compound & space group & method & result \\
\hline
Y2AuTe & Cmcm & r2SCAN+rVV10 & interband imaginary permittivity ε″ at 0.5 eV 56; interband imaginary permittivity ε″ at 0.75 eV 28; interband imaginary permittivity ε″ at 1 eV 21; interband imaginary permittivity ε″ at 1.25 eV 15; interband imaginary permittivity ε″ at 1.5 eV 13; interband imaginary permittivity ε″ at 2 eV 9.1 \\
La$_2$MgAl & No. 44 & r²SCAN & interband imaginary permittivity ε″ at 3 eV 11; interband imaginary permittivity ε″ at 5 eV 5.5 \\
Rh$_2$CuAl$_3$ & No. 123 & r²SCAN & interband imaginary permittivity ε″ at 0.5 eV 34; interband imaginary permittivity ε″ at 0.75 eV 34; interband imaginary permittivity ε″ at 1 eV 30; interband imaginary permittivity ε″ at 1.25 eV 33; interband imaginary permittivity ε″ at 1.5 eV 40; interband imaginary permittivity ε″ at 2 eV 17 \\
Sc$_2$W$_2$C$_3$ & No. 12 & r²SCAN & interband imaginary permittivity ε″ at 0.5 eV 48; interband imaginary permittivity ε″ at 0.75 eV 36; interband imaginary permittivity ε″ at 1 eV 28; interband imaginary permittivity ε″ at 1.25 eV 20; interband imaginary permittivity ε″ at 1.5 eV 18; interband imaginary permittivity ε″ at 2 eV 17 \\